TaMoIr10 [No. 12]
functional: r2SCAN+rVV10
remark: doubtful: it includes the strain energy of another functional's geometry
energy of mixing from MoIr5 and TaIr5 in the Cmmm structure: -0.613 meV/atom